r²SCAN gives O at a vacancy trap site in V in No. 229 (O coordinated by 5 V) (remark: run without spin, though r2SCAN would give the crystal moments) a d_min(O-V) of 1.95 Å and an off-center displacement of O from the vacancy at the nearest ideal V site of 1.46 Å.